At the r²SCAN with HSE06 band edges level, interstitial Y in YAgSe2 (P212121) (remark: further charges may be stable; From another starting structure this defect rearranged the whole cell, so a lower form exists, its energies are upper limits, and its levels may be wrong) shows a ZPL (h⁺ capture at q = +2) of 1.39 eV, a Franck-Condon shift dFC for capture of a hole by a center of charge +2 of 0.20 eV, a free-to-bound emission peak (radiative hole capture, initial q = +2) of 1.19 eV and an emission FWHM at 300 K for hole capture in charge state +2 of 0.24 eV.